PBEsol on HSE06 bands with spin–orbit coupling gives InB3N4 (space group P-43m) a spherically averaged electron mobility μ_n (300 K) of 78.92 cm²/Vs, an electron mobility (strain-plane average, 300 K) of 78.92 cm²/Vs and an electron mobility μ_⊥ (perpendicular to the strained plane, T = 300 K) of 78.92 cm²/Vs.
PBEsol on HSE06 bands with spin–orbit coupling gives LiTaN2 (space group No. 122) a spherically averaged electron mobility μ_n (300 K) of 394.7 cm²/Vs, a basal-plane electron mobility at 300 K of 355.7 cm²/Vs, a c-axis electron mobility at 300 K of 472.8 cm²/Vs, a hole mobility μ_h at 300 K (averaged over directions) of 23.63 cm²/Vs, a μ_h (⊥ c, 300 K) of 21.17 cm²/Vs and an out-of-plane (c-axis) hole mobility at 300 K of 28.54 cm²/Vs.
PBEsol on HSE06 bands with spin–orbit coupling gives w-BN (space group No. 186) (-1.2% uniaxial strain parallel to [1-100]) a spherically averaged electron mobility μ_n (300 K) of 2714 cm²/Vs, an electron mobility parallel to the applied stress at 300 K of 2743 cm²/Vs, an average electron mobility perpendicular to the stress at 300 K of 2699 cm²/Vs, a hole mobility μ_h at 300 K (averaged over directions) of 751.4 cm²/Vs, a hole mobility parallel to the applied stress at 300 K of 1297 cm²/Vs and a μ_p (⊥ stress, avg., 300 K) of 478.7 cm²/Vs. In the lab, BN (cubic, F-43m) shows a hole mobility of 500 cm²/(V s) (5e+18 carriers per cm³, Hall mobility, p-type). In the lab, unstrained BN (cubic, F-43m) shows an electron mobility of 200 cm²/(V s) (300 K).
PBEsol on HSE06 bands with spin–orbit coupling gives ZnSiN2 (space group No. 160) (external pressure of 10 GPa) a spherically averaged electron mobility μ_n (300 K) of 315.9 cm²/Vs, a basal-plane electron mobility at 300 K of 355.7 cm²/Vs, a c-axis electron mobility at 300 K of 236.2 cm²/Vs, a hole mobility μ_h at 300 K (averaged over directions) of 60.27 cm²/Vs and a μ_h (⊥ c, 300 K) of 83.02 cm²/Vs.
PBEsol on HSE06 bands with spin–orbit coupling gives BeZn2S2Te (space group No. 156) a spherically averaged electron mobility μ_n (300 K) of 362.9 cm²/Vs, a basal-plane electron mobility at 300 K of 345.4 cm²/Vs, a c-axis electron mobility at 300 K of 397.8 cm²/Vs, a hole mobility μ_h at 300 K (averaged over directions) of 121.9 cm²/Vs, a μ_h (⊥ c, 300 K) of 180.2 cm²/Vs and an out-of-plane (c-axis) hole mobility at 300 K of 5.460 cm²/Vs.
PBEsol on HSE06 bands with spin–orbit coupling predicts that beta-GaS (space group No. 194) has a spherically averaged electron mobility μ_n (300 K) of 45.21 cm²/Vs, a basal-plane electron mobility at 300 K of 53.31 cm²/Vs, a c-axis electron mobility at 300 K of 28.99 cm²/Vs, an electron mobility parallel to the applied stress at 300 K of 28.99 cm²/Vs, an average electron mobility perpendicular to the stress at 300 K of 53.31 cm²/Vs and a hole mobility μ_h at 300 K (averaged over directions) of 67.76 cm²/Vs. As measured, GaS (P63/mmc) has an electron mobility of 25 cm²/(V s) (single crystal, 298 K, Hall mobility, n-type, under illumination, photo-Hall effect), an electron mobility of 12 cm²/(V s) (Hall mobility) and a hole mobility of 80 cm²/(V s).
PBEsol on HSE06 bands with spin–orbit coupling predicts that Ba2AuAs (space group No. 225) has a spherically averaged electron mobility μ_n (300 K) of 408.8 cm²/Vs and a hole mobility μ_h at 300 K (averaged over directions) of 110.0 cm²/Vs.
PBEsol on HSE06 bands with spin–orbit coupling predicts that AlBP2 (space group No. 115) (external pressure of 8 GPa) (remark: doubtful) has a spherically averaged electron mobility μ_n (300 K) of 308.9 cm²/Vs, a basal-plane electron mobility at 300 K of 273.3 cm²/Vs, a c-axis electron mobility at 300 K of 380.1 cm²/Vs and an out-of-plane (c-axis) hole mobility at 300 K of 515.0 cm²/Vs.